First-principles data

Calculations on Se replacing N in AlN (aluminium nitride) (+1 charge state, 1 × 10²⁰ defects per cm³, excluding phonon scattering by free carriers) with PBEsol (partly with r²SCAN force constants) + T-matrix and Boltzmann transport (remark: the same calculation in r2SCAN missed its lab check on dopants that give free carriers; the defect's scattering is probably a little low) yield a ⟨τ_ph-def⁻¹⟩ at 2 THz of 1.9 ns⁻¹, a ⟨τ_ph-def⁻¹⟩ at 3 THz of 42 ns⁻¹, a ⟨τ_ph-def⁻¹⟩ at 4 THz of 350 ns⁻¹, a ⟨τ_ph-def⁻¹⟩ at 6 THz of 85 ns⁻¹, a ⟨τ_ph-def⁻¹⟩ at 8 THz of 120 ns⁻¹ and a ⟨τ_ph-def⁻¹⟩ at 12 THz of 140 ns⁻¹.
Calculations on interstitial Al in GaAs (gallium monoarsenide) (+3 charge state, 1 × 10²⁰ defects per cm³, excluding phonon scattering by free carriers) with HSE06 (partly with r²SCAN force constants) + T-matrix and Boltzmann transport (remark: the same calculation in r2SCAN missed its lab check on dopants that give free carriers; the defect's scattering is probably a little low) yield a ⟨τ_ph-def⁻¹⟩ at 0.5 THz of 0.010 ns⁻¹, a ⟨τ_ph-def⁻¹⟩ at 1 THz of 0.27 ns⁻¹, a ⟨τ_ph-def⁻¹⟩ at 1.5 THz of 4.0 ns⁻¹, a ⟨τ_ph-def⁻¹⟩ at 2 THz of 69 ns⁻¹, a ⟨τ_ph-def⁻¹⟩ at 3 THz of 54 ns⁻¹ and a ⟨τ_ph-def⁻¹⟩ at 4 THz of 230 ns⁻¹.
With PBEsol (partly with r²SCAN force constants) + T-matrix and Boltzmann transport, we obtain for Zr on Ga's site in wurtzite GaN (P63mc) (charge +1, no free-carrier scattering, 1e20 defects/cm³) (remark: the same calculation in r2SCAN missed its lab check on dopants that give free carriers; the defect's scattering is probably a little low; from a small supercell, whose images affect the defect strongly) a ⟨τ_ph-def⁻¹⟩ at 1 THz of 0.11 ns⁻¹, a ⟨τ_ph-def⁻¹⟩ at 1.5 THz of 0.57 ns⁻¹, a ⟨τ_ph-def⁻¹⟩ at 2 THz of 2.0 ns⁻¹, a ⟨τ_ph-def⁻¹⟩ at 3 THz of 20 ns⁻¹, a ⟨τ_ph-def⁻¹⟩ at 4 THz of 52 ns⁻¹ and a ⟨τ_ph-def⁻¹⟩ at 6 THz of 17 ns⁻¹.
Calculations on Ir on Si's site in diamond cubic Si (Fd-3m) (charge +1, no free-carrier scattering, 1e20 defects/cm³) with r²SCAN + T-matrix and Boltzmann transport (remark: this method missed its lab check on dopants that give free carriers) yield a ⟨τ_ph-def⁻¹⟩ at 1 THz of 1.3 ns⁻¹, a ⟨τ_ph-def⁻¹⟩ at 1.5 THz of 12 ns⁻¹, a ⟨τ_ph-def⁻¹⟩ at 2 THz of 150 ns⁻¹, a ⟨τ_ph-def⁻¹⟩ at 3 THz of 130 ns⁻¹, a ⟨τ_ph-def⁻¹⟩ at 4 THz of 82 ns⁻¹ and a ⟨τ_ph-def⁻¹⟩ at 6 THz of 90 ns⁻¹.
Calculations on interstitial Fe in 4H-SiC (P63mc) (4H polytype, charge +2, no free-carrier scattering, 1e20 defects/cm³) with r²SCAN + T-matrix and Boltzmann transport (remark: this method missed its lab check on dopants that give free carriers; the defect's scattering is probably a little low) yield a ⟨τ_ph-def⁻¹⟩ at 2 THz of 0.33 ns⁻¹, a ⟨τ_ph-def⁻¹⟩ at 3 THz of 1.8 ns⁻¹, a ⟨τ_ph-def⁻¹⟩ at 4 THz of 6.4 ns⁻¹, a ⟨τ_ph-def⁻¹⟩ at 6 THz of 40 ns⁻¹, a ⟨τ_ph-def⁻¹⟩ at 8 THz of 130 ns⁻¹ and a ⟨τ_ph-def⁻¹⟩ at 12 THz of 120 ns⁻¹.
Calculations on interstitial Si in cubic diamond (carbon) (defect charge -1, spin moment 1 μ_B, 1×10²⁰ defects per cm³, phonon-electron scattering not included) with r²SCAN + T-matrix and Boltzmann transport (remark: this method missed its lab check on dopants that give free carriers; leaves out scattering by the defect's spin or reorientation) yield a ⟨τ_ph-def⁻¹⟩ at 4 THz of 0.95 ns⁻¹, a ⟨τ_ph-def⁻¹⟩ at 6 THz of 8.5 ns⁻¹, a ⟨τ_ph-def⁻¹⟩ at 8 THz of 200 ns⁻¹, a ⟨τ_ph-def⁻¹⟩ at 12 THz of 170 ns⁻¹, a ⟨τ_ph-def⁻¹⟩ at 16 THz of 220 ns⁻¹ and a ⟨τ_ph-def⁻¹⟩ at 24 THz of 140 ns⁻¹.
With r²SCAN + T-matrix and Boltzmann transport, we obtain for H replacing O in monoclinic gallium sesquioxide (1×10²⁰ cm⁻³ defects in charge state +1 on the threefold O site adjoining two tetrahedrally coordinated Ga, excluding scattering by free carriers) (remark: this method missed its lab check on dopants that give free carriers; the defect's scattering is probably a little low; the longest shear waves are probably too slow) a ⟨τ_ph-def⁻¹⟩ at 1 THz of 0.18 ns⁻¹.
Calculations on interstitial Fe in c-diindium trioxide (defect conc. 1E20/cm3, q = +2, 4 unpaired e⁻, excl. free-carrier scattering) with HSE06 (partly with r²SCAN force constants) + T-matrix and Boltzmann transport (remark: the same calculation in r2SCAN missed its lab check on dopants that give free carriers; the defect's scattering is probably a little low; leaves out scattering by the defect's spin or reorientation; rough, as an atom is too loosely held to be harmonic; rough, as it relaxed to another structure than r2SCAN's; that move may be an artifact of one k-point) yield a ⟨τ_ph-def⁻¹⟩ at 0.5 THz of 0.33 ns⁻¹, a ⟨τ_ph-def⁻¹⟩ at 1 THz of 10 ns⁻¹, a ⟨τ_ph-def⁻¹⟩ at 1.5 THz of 110 ns⁻¹, a ⟨τ_ph-def⁻¹⟩ at 2 THz of 170 ns⁻¹, a ⟨τ_ph-def⁻¹⟩ at 3 THz of 130 ns⁻¹ and a ⟨τ_ph-def⁻¹⟩ at 4 THz of 120 ns⁻¹.
Calculations on Sb replacing Sn in rutile tin(IV) oxide (P42/mnm) (+1 charge state, 1 × 10²⁰ defects per cm³, excluding phonon scattering by free carriers) with PBEsol (partly with r²SCAN force constants) + T-matrix and Boltzmann transport (remark: the same calculation in r2SCAN missed its lab check on dopants that give free carriers; the defect's scattering is probably a little low) yield a ⟨τ_ph-def⁻¹⟩ at 1.5 THz of 0.075 ns⁻¹, a ⟨τ_ph-def⁻¹⟩ at 2 THz of 0.31 ns⁻¹, a ⟨τ_ph-def⁻¹⟩ at 3 THz of 4.9 ns⁻¹, a ⟨τ_ph-def⁻¹⟩ at 4 THz of 7.0 ns⁻¹, a ⟨τ_ph-def⁻¹⟩ at 6 THz of 17 ns⁻¹ and a ⟨τ_ph-def⁻¹⟩ at 8 THz of 30 ns⁻¹.
With r²SCAN + T-matrix and Boltzmann transport, we obtain for the As vacancy in InAs (indium monoarsenide) (+3 charge state, 1 × 10²⁰ defects per cm³, excluding phonon scattering by free carriers) (remark: this method missed its lab check on dopants that give free carriers; the defect's scattering is probably a little low; the host's gap nearly or wholly closes in this functional; a lower structure may have been missed; this charge state may not be the stable one) a ⟨τ_ph-def⁻¹⟩ at 0.5 THz of 1.0 ns⁻¹, a ⟨τ_ph-def⁻¹⟩ at 1 THz of 37 ns⁻¹, a ⟨τ_ph-def⁻¹⟩ at 1.5 THz of 110 ns⁻¹ and a ⟨τ_ph-def⁻¹⟩ at 2 THz of 94 ns⁻¹.
With HSE06 (partly with r²SCAN force constants) + T-matrix and Boltzmann transport, we obtain for Si on B's site in cubic BAs (F-43m) (charge +1, no free-carrier scattering, 1e20 defects/cm³) (remark: the same calculation in r2SCAN missed its lab check on dopants that give free carriers) a ⟨τ_ph-def⁻¹⟩ at 1.5 THz of 0.051 ns⁻¹, a ⟨τ_ph-def⁻¹⟩ at 2 THz of 0.18 ns⁻¹, a ⟨τ_ph-def⁻¹⟩ at 3 THz of 1.4 ns⁻¹, a ⟨τ_ph-def⁻¹⟩ at 4 THz of 20 ns⁻¹, a ⟨τ_ph-def⁻¹⟩ at 6 THz of 44 ns⁻¹ and a ⟨τ_ph-def⁻¹⟩ at 8 THz of 13 ns⁻¹.
With PBEsol (partly with r²SCAN force constants) + T-matrix and Boltzmann transport, we obtain for Co replacing B in cubic BN (boron nitride) (F-43m) (defect conc. 1E20/cm3, q = -1, 3 unpaired e⁻, excl. free-carrier scattering) (remark: the same calculation in r2SCAN missed its lab check on dopants that give free carriers; the defect's scattering is probably a little low; leaves out scattering by the defect's spin or reorientation) a ⟨τ_ph-def⁻¹⟩ at 3 THz of 0.62 ns⁻¹, a ⟨τ_ph-def⁻¹⟩ at 4 THz of 3.0 ns⁻¹, a ⟨τ_ph-def⁻¹⟩ at 6 THz of 120 ns⁻¹, a ⟨τ_ph-def⁻¹⟩ at 8 THz of 260 ns⁻¹, a ⟨τ_ph-def⁻¹⟩ at 12 THz of 70 ns⁻¹ and a ⟨τ_ph-def⁻¹⟩ at 16 THz of 110 ns⁻¹.